Simulation summary

CH3CH(CH3)OH* → CH3C(CH3)OH* + H* on Ru(0001) at a precoverage of 1.3 COD per nm², 1.59 nm² cell, cod: 1,5-cyclooctadiene by r2SCAN+rVV10//rev-vdW-DF2 (remark: the same calculation in rev-vdW-DF2 missed its lab check on clean surfaces' barriers; any barrier to entering the layer is left out) -> apparent activation energy relative to the gas-phase reactant -0.10 eV